Calculated properties

Al vacancy on Al/Nb-terminated D022 Al3Nb(112), ideal cut by RPBE + transition-state theory with r2SCAN vibrations (remark: the same calculation in r2SCAN missed its lab check on pure metals' adatoms; its lowest form is Nb vacancy plus Nb on Al's site) -> log10 D_defect (cm²/s) at 300 °C, ∥ [11-1] -15.3, common logarithm of the surface mass-transport product δD (cm³/s) for diffusion along [11-1] in stoichiometric material at 100 °C -47.9, common logarithm of the surface mass-transport product δD (cm³/s) for diffusion along [11-1] in stoichiometric material at 300 °C -34.2, common logarithm of the surface mass-transport product δD (cm³/s) for diffusion along [11-1] in stoichiometric material at 400 °C -30.4